AgBaO6Se2 in #15; r²SCAN; gap slope with pressure: -15.5 meV/GPa; computed gap slope with log volume: 0.43 eV; computed least direct gap slope with log volume: 0.27 eV; log moment slope with log volume: 0.34; hydrostatic bulk modulus: 27.9 GPa
KReO4 in I41/a; r²SCAN; gap slope with pressure: -39.9 meV/GPa; computed gap slope with log volume: 1.03 eV; computed least direct gap slope with log volume: 1.03 eV; hydrostatic bulk modulus: 25.8 GPa; vs lab value: bulk modulus 18 GPa
AgCNH2S2 in I-42d; r²SCAN; gap slope with pressure: -54.5 meV/GPa; computed gap slope with log volume: 1.80 eV; computed least direct gap slope with log volume: 1.15 eV; hydrostatic bulk modulus: 33.1 GPa
CsKAgSb (cesium potassium silver antimonide) in #11; r²SCAN+rVV10; gap slope with pressure: 5.5 meV/GPa; computed gap slope with log volume: -0.11 eV; computed least direct gap slope with log volume: 0.45 eV; hydrostatic bulk modulus: 19.6 GPa
LiSrB3S6 in Cc; r²SCAN; gap slope with pressure: -43.9 meV/GPa; computed gap slope with log volume: 1.03 eV; computed least direct gap slope with log volume: 0.75 eV; hydrostatic bulk modulus: 23.5 GPa
Ca2YRuO6 (calcium yttrium ruthenium oxide) in #7; r²SCAN; gap slope with pressure: -4.8 meV/GPa; computed gap slope with log volume: 0.69 eV; computed least direct gap slope with log volume: 0.71 eV; log moment slope with log volume: 0.09; hydrostatic bulk modulus: 143 GPa
Ca2CuZn2P3 (calcium copper zinc phosphide) in #194; r²SCAN; gap slope with pressure: -9.6 meV/GPa; computed gap slope with log volume: 0.73 eV; computed least direct gap slope with log volume: -1.61 eV; hydrostatic bulk modulus: 75.7 GPa
Hf2NiRuSb2 in I-42d; r²SCAN; gap slope with pressure: -1.2 meV/GPa; computed gap slope with log volume: 0.18 eV; computed least direct gap slope with log volume: 0.10 eV; hydrostatic bulk modulus: 148 GPa
Sr3Sn2 in P43212; r²SCAN; gap slope with pressure: 33.4 meV/GPa; computed gap slope with log volume: -1.07 eV; computed least direct gap slope with log volume: -1.82 eV; hydrostatic bulk modulus: 32.0 GPa
B2O6Zn3 in #2; r²SCAN; gap slope with pressure: 51.0 meV/GPa; computed gap slope with log volume: -3.34 eV; computed least direct gap slope with log volume: -3.34 eV; hydrostatic bulk modulus: 65.4 GPa
CsH2Br3 in C2/c; r²SCAN+rVV10; gap slope with pressure: 16.4 meV/GPa; computed gap slope with log volume: -0.17 eV; computed least direct gap slope with log volume: -0.17 eV; hydrostatic bulk modulus: 10.1 GPa
C14H6CaCuN2O8 in #14; r²SCAN+rVV10; gap slope with pressure: 2.0 meV/GPa; computed gap slope with log volume: -0.05 eV; computed least direct gap slope with log volume: 1.82 eV; hydrostatic bulk modulus: 23.5 GPa